crystal  system  functional  remark  log10 of the net rate per site in s⁻¹, ignoring competing reactions (150 °C)  log10 of the net rate per site in s⁻¹, ignoring competing reactions (250 °C)  log10 of the net rate per site in s⁻¹, ignoring competing reactions (350 °C)
bare Cu(111)  reaction Ta(NtBu)(NMe2)3 → C10H26N4Ta* + H* (by C-H scission; Ta(NtBu)(NMe2)3 = (tert-butylimido)tris(dimethylamido)tantalum) at a full inhibitor layer of aniline (bound by aniline → C6H6N* + ½ H2; 5.4 per nm²), 1.48 nm² cell, gas at 10 Pa  transition-state theory on r²SCAN+rVV10  not checked against measurements; a surface atom is drawn up, over an unknown barrier; from a constrained structure, not a true saddle; the final products' energy is unknown; with estimated vibrations  -35.7  -29.8  -25.8